{"formula": "orthorhombic La2SnO2S3", "sg": "Pnma", "case": "p-type conduction", "xc": "r2SCAN + spin-orbit coupling", "peak relaxation-time-normalized power factor at 300 K [×10¹⁰ W/(m K² s)]": 7.7, "peak relaxation-time-normalized power factor at 600 K [×10¹⁰ W/(m K² s)]": 18, "peak relaxation-time-normalized power factor at 900 K [×10¹⁰ W/(m K² s)]": 24}
{"formula": "hexagonal CaNiO3", "sg": "P63mc", "case": "p-type conduction", "xc": "HSE06 + spin-orbit coupling", "peak relaxation-time-normalized power factor at 300 K [×10¹⁰ W/(m K² s)]": 6.4, "peak relaxation-time-normalized power factor at 600 K [×10¹⁰ W/(m K² s)]": 29, "peak relaxation-time-normalized power factor at 900 K [×10¹⁰ W/(m K² s)]": 49}
{"formula": "trigonal WMo2Te6", "sg": "P3m1", "case": "electrons as charge carriers", "xc": "r2SCAN + spin-orbit coupling", "remark": "The undoped crystal's own electrons and holes change the coefficient by 10 μV/K or more up to 10¹⁸ per cm³ at 600 K and up to 10¹⁹ at 900 K, and the second set's often at heavier doping and lower temperature too. Those values hang on the gap, and on giving electrons and holes the same relaxation time. r2SCAN usually makes a gap too narrow. HSE06 gives these bands a gap of 0.87 eV", "peak relaxation-time-normalized power factor at 300 K [×10¹⁰ W/(m K² s)]": 21, "peak relaxation-time-normalized power factor at 600 K [×10¹⁰ W/(m K² s)]": 42, "peak relaxation-time-normalized power factor at 900 K [×10¹⁰ W/(m K² s)]": 56}
{"formula": "orthorhombic C4H14F5InN2", "sg": "Ibam", "case": "p-type conduction", "xc": "HSE06 + spin-orbit coupling", "remark": "The holes are so heavy that they may hop rather than move in bands, which the calculation assumes", "peak relaxation-time-normalized power factor at 300 K [×10¹⁰ W/(m K² s)]": 6.4, "peak relaxation-time-normalized power factor at 600 K [×10¹⁰ W/(m K² s)]": 8.6, "peak relaxation-time-normalized power factor at 900 K [×10¹⁰ W/(m K² s)]": 9.2}
{"formula": "SC16 gallium(III) arsenide", "sg": "Pa-3", "case": "p-type conduction", "xc": "HSE06 + spin-orbit coupling", "peak relaxation-time-normalized power factor at 300 K [×10¹⁰ W/(m K² s)]": 4.0, "peak relaxation-time-normalized power factor at 600 K [×10¹⁰ W/(m K² s)]": 14, "peak relaxation-time-normalized power factor at 900 K [×10¹⁰ W/(m K² s)]": 29}
{"formula": "rhombohedral Bi2Ge3Te6", "sg": "R3m", "case": "electrons as charge carriers", "xc": "HSE06 + spin-orbit coupling", "peak relaxation-time-normalized power factor at 300 K [×10¹⁰ W/(m K² s)]": 19, "peak relaxation-time-normalized power factor at 600 K [×10¹⁰ W/(m K² s)]": 26, "peak relaxation-time-normalized power factor at 900 K [×10¹⁰ W/(m K² s)]": 23}
{"formula": "trigonal W2MoS6", "sg": "P3m1", "case": "electrons as charge carriers", "xc": "r2SCAN + spin-orbit coupling", "remark": "The undoped crystal's own electrons and holes change the coefficient by 10 μV/K or more up to 10¹⁸ per cm³ at 900 K, and the second set's often at heavier doping and lower temperature too. Those values hang on the gap, and on giving electrons and holes the same relaxation time. r2SCAN usually makes a gap too narrow. HSE06 gives these bands a gap of 1.35 eV", "peak relaxation-time-normalized power factor at 300 K [×10¹⁰ W/(m K² s)]": 12, "peak relaxation-time-normalized power factor at 600 K [×10¹⁰ W/(m K² s)]": 32, "peak relaxation-time-normalized power factor at 900 K [×10¹⁰ W/(m K² s)]": 49}
{"formula": "hexagonal ordered W0.75Mo0.25SeS", "sg": "P-6m2", "case": "electrons as charge carriers", "xc": "HSE06 + spin-orbit coupling", "peak relaxation-time-normalized power factor at 300 K [×10¹⁰ W/(m K² s)]": 8.7, "peak relaxation-time-normalized power factor at 600 K [×10¹⁰ W/(m K² s)]": 19, "peak relaxation-time-normalized power factor at 900 K [×10¹⁰ W/(m K² s)]": 36}
{"formula": "tetragonal CaAg2O4", "sg": "I41/a", "case": "p-type conduction", "xc": "HSE06 + spin-orbit coupling", "peak relaxation-time-normalized power factor at 300 K [×10¹⁰ W/(m K² s)]": 18, "peak relaxation-time-normalized power factor at 600 K [×10¹⁰ W/(m K² s)]": 22, "peak relaxation-time-normalized power factor at 900 K [×10¹⁰ W/(m K² s)]": 22}
{"formula": "rhombohedral BaCa6V4O17", "sg": "R-3m", "case": "electrons as charge carriers", "xc": "r2SCAN + spin-orbit coupling", "remark": "The electrons are so heavy that they may hop rather than move in bands, which the calculation assumes", "peak relaxation-time-normalized power factor at 300 K [×10¹⁰ W/(m K² s)]": 3.2, "peak relaxation-time-normalized power factor at 600 K [×10¹⁰ W/(m K² s)]": 2.2, "peak relaxation-time-normalized power factor at 900 K [×10¹⁰ W/(m K² s)]": 1.8}
{"formula": "monoclinic Y4C7", "sg": "P21/c", "case": "p-type conduction", "xc": "HSE06 + spin-orbit coupling", "peak relaxation-time-normalized power factor at 600 K [×10¹⁰ W/(m K² s)]": 19, "peak relaxation-time-normalized power factor at 900 K [×10¹⁰ W/(m K² s)]": 29}
{"formula": "trigonal AgMgAlF6", "sg": "P-31c", "case": "p-type conduction", "xc": "HSE06 + spin-orbit coupling", "remark": "The holes are so heavy that they may hop rather than move in bands, which the calculation assumes", "peak relaxation-time-normalized power factor at 300 K [×10¹⁰ W/(m K² s)]": 22}
{"formula": "monoclinic Ca4Nb2O9", "sg": "P21/c", "case": "electrons as charge carriers", "xc": "r2SCAN + spin-orbit coupling", "peak relaxation-time-normalized power factor at 300 K [×10¹⁰ W/(m K² s)]": 12, "peak relaxation-time-normalized power factor at 600 K [×10¹⁰ W/(m K² s)]": 20, "peak relaxation-time-normalized power factor at 900 K [×10¹⁰ W/(m K² s)]": 22}
{"formula": "monoclinic KAu(SO4)2", "sg": "C2/c", "case": "electrons as charge carriers", "xc": "HSE06 + spin-orbit coupling", "remark": "The electrons are so heavy that they may hop rather than move in bands, which the calculation assumes", "peak relaxation-time-normalized power factor at 600 K [×10¹⁰ W/(m K² s)]": 15}
{"formula": "monoclinic BiSbTe3", "sg": "P2/m", "case": "electrons as charge carriers", "xc": "r2SCAN + spin-orbit coupling", "remark": "The undoped crystal's own electrons and holes change the coefficient by 10 μV/K or more up to 10¹⁹ per cm³ at 300 K, up to 10¹⁹ at 600 K and up to 10²⁰ at 900 K, and the second set's often at heavier doping and lower temperature too. Those values, of which some even have their sign reversed, hang on the gap, and on giving electrons and holes the same relaxation time. r2SCAN usually makes a gap too narrow. HSE06 gives these bands a gap of 0.12 eV", "peak relaxation-time-normalized power factor at 600 K [×10¹⁰ W/(m K² s)]": 22, "peak relaxation-time-normalized power factor at 900 K [×10¹⁰ W/(m K² s)]": 37}
{"formula": "Ba2Mg3F10", "sg": "C2/m", "case": "holes", "xc": "r2SCAN + spin-orbit coupling", "remark": "The holes are so heavy that they may hop rather than move in bands, which the calculation assumes", "peak relaxation-time-normalized power factor at 600 K [×10¹⁰ W/(m K² s)]": 3.2, "peak relaxation-time-normalized power factor at 900 K [×10¹⁰ W/(m K² s)]": 3.6}